DFT results

crystal & space group & system & method & remark & result \\
\hline
Fe7Pd & Cmmm & +2% uniaxial strain along [100], other dimensions held & DFT (PBEsol) & - & near-Fermi-level density of states (DOS, window half-width ≈ 0.2 eV) 0.926 states/eV per atom; spin polarization near the Fermi level -12.45 %; largest local spin magnetic moment μ$_{spin}$ 2.724 μB \\
Bi & P4/nmm, tetragonal & - & PW91 & doubtful & near-Fermi-level density of states (DOS, window half-width ≈ 0.2 eV) 0.651 states/eV per atom \\